formula & symmetry & method & vibrational frequency with the highest IR intensity [1/cm] & integrated intensity of the strongest infrared absorption band [km/mol] & total infrared intensity [km/mol] & highest longitudinal-optic (LO) polar mode frequency [1/cm] \\
\hline
tetragonal MnNiMg₆O₈ & P4/mmm & r2SCAN+U and HSE06 & 363 & 5139 & 9705 & 702 \\
orthorhombic Ga₆Ca₅O₁₄ & Cmc2₁ & r2SCAN & 347 & 793 & 14309 & 801 \\
tetragonal PtRb₂H₄ & P4₂/mnm & r2SCAN & 1668 & 1733 & 3668 & 1732 \\
triclinic Sm₃BO₃S₃ & P-1 & r2SCAN & 1299 & 1857 & 7645 & 1339 \\
monoclinic Na₂Si₂O₅ & P2₁/c & r2SCAN & 965 & 1036 & 4969 & 1172 \\
6H-perovskite Ru₂YbBa₃O₉ & - & PBEsol+U & 604 & 7031 & 19326 & 731 \\
Ga2Te5 & Cmc21 & r2SCAN+rVV10 and r2SCAN & 53 & 838 & 1637 & 250 \\
tetragonal Ca₄As₂S & I-42d & r2SCAN & 210 & 557 & 2935 & 279 \\
monoclinic FeS₂C₂N₂ & C2/m & r2SCAN+rVV10 and HSE06 & 2152 & 1729 & 2228 & 2183 \\
trigonal Mo₂VCsO₈ & P-3m1 & r2SCAN+U and HSE06 & 802 & 7272 & 11202 & 966 \\
monoclinic ZnGeAsP & Cc & r2SCAN & 341 & 142 & 785 & 385 \\
HfZrRh2Sb2 & R3m & r2SCAN & 207 & 762 & 1864 & 243 \\
tetragonal U₂Na₂SiO₈F₂ & I4₁/amd & r2SCAN & 866 & 3573 & 9632 & 1033 \\
orthorhombic Ru₂Ca₂O₇ & Ima2 & r2SCAN and HSE06 & 555 & 3663 & 22955 & 820 \\
orthorhombic Ga₂ZnO₄ & Imma & r2SCAN & 335 & 758 & 4506 & 722 \\
Mg2SeS & P-4m2 & r2SCAN & 321 & 639 & 1344 & 394 \\
SrPt4P6 & C2/c & r2SCAN & 283 & 337 & 2032 & 463 \\
Zn4MnSe4S & Imm2 & r2SCAN and PBEsol+U & 204 & 437 & 1944 & 313 \\
O1-NiO2 & P-3m1 & r2SCAN+U+rVV10 and r2SCAN+U & 600 & 1834 & 1848 & 698 \\
rhombohedral GaSiTe & R-3m & r2SCAN+rVV10 and r2SCAN & 185 & 200 & 221 & 341 \\
tetragonal MnKP & P4/nmm & r2SCAN+rVV10 and HSE06 & 275 & 529 & 672 & 323 \\
tetragonal UK₂GeO₆ & P4₂/m & r2SCAN & 688 & 1967 & 6911 & 870 \\
rhombohedral Cd₅Te₄S & R3m & r2SCAN+rVV10 and r2SCAN & 146 & 545 & 1678 & 281 \\
hexagonal InYO₃ & P6₃/mmc & r2SCAN & 296 & 1932 & 3673 & 629 \\